Computed values

When MoF₆* → MoF₅* + F* on Mo(110) precovered with 7.1 F/nm² (lateral cell area: 1.12 nm²) is calculated with harmonic transition-state theory on r2SCAN+rVV10//rev-vdW-DF2 (remark: the same calculation in rev-vdW-DF2 missed its lab check on clean surfaces' barriers; the layer rearranges into a higher form than its reference, and a lower one may exist; it may split as it lands; no saddle, as the path falls straight to the products; further bonds break past the saddle), the common logarithm of the rate constant of the back reaction in s⁻¹ per site, at 300 °C and unit coverages is -3.1.